Simulation summary

At the DFT (PBE) level, Ba2GeTe3 (space group P-3m1, #164) shows an electron effective mass m* of 0.24 m₀.
According to DFT (PBEsol), Cd2PI (space group P3m1) (+1% uniaxial strain along [11-20]) has a lattice parameter along the a axis of 4.342 Å, a c of 7.552 Å, a density of 5.114 g/cm^3, a mean NN distance of 2.594 Å, a min. I–1NN distance of 2.970 Å and a longest I bond length in the first coordination shell of 2.977 Å.
When unstrained TiO2 (rutile, P42/mnm) is measured, the density is 4.2 g/cm³ (specific gravity). At the DFT (PBE) level, titanium dioxide (space group P3_221, #154) (biaxial ε∥ = -0.8%, (0001) plane) shows a lattice parameter along the a axis of 5.710 Å, a c of 6.390 Å, a density of 2.205 g/cm^3, a mean NN distance of 1.820 Å, a min. Ti–1NN distance of 1.820 Å and a longest Ti bond length in the first coordination shell of 1.820 Å.
According to DFT (PBE), LiPbAlAs2 (space group Pmmm, #47) has an average DOS within approximately ±0.2 eV of the Fermi level of 0.463 states/eV per atom.
At the DFT-LDA level, HfZr4CN4 (space group R-3m, #166) (+1.5% strain applied along the [0001] axis) shows an average DOS within approximately ±0.2 eV of the Fermi level of 0.298 states/eV per atom, a strain energy per atom of 2.755 meV per atom and a uniaxial stress σ (positive in tension) of 5.212 GPa.
At the DFT (PBEsol) level, a two-dimensional crystal of NbWSe4 shows a mean NN distance of 2.536 Å, a separation of the outermost nuclei along the surface normal of 3.402 Å, a lattice parameter along the a axis of 3.352 Å, a lattice parameter b of 5.803 Å and a mean distance d_avg of the 3 nearest atoms from the Se site of 2.555 Å.
According to hybrid DFT (HSE06), SnZnO2 (space group Cmc2_1, #36) has a calculated minimum direct band gap of 2.207 eV.
According to DFT-LDA, WSn3STe7 (space group Pm, #6) has an average DOS within approximately ±0.4 eV of the Fermi level of 0.542 states/eV per atom.
According to DFT (PBEsol), Heusler FeCo2In (biaxial ε∥ = -1.5%, (001) plane) (remark: doubtful) has an average DOS within approximately ±0.2 eV of the Fermi level of 0.339 states/eV per atom and a spin polarisation in the vicinity of the Fermi level of 23.67 %.
According to DFT (PBEsol), Cu4InGa3O8 (space group P-3m1, #164) (+2% biaxial (10-10) strain at constant perpendicular cell length) has a mean NN distance of 1.920 Å, a min. O–1NN distance of 1.871 Å and a longest O bond length in the first coordination shell of 2.055 Å.
At the MACE-MPA-0 (machine-learned potential) level, Ti4Co7Al6 (space group Im-3m) shows a lowest zone-centre optic mode frequency (negative when imaginary) of 48.62 cm^-1.
At the HSE06@PBE level, Si3GeO8 (space group C2, #5) shows a calculated Eg of 6.7 eV.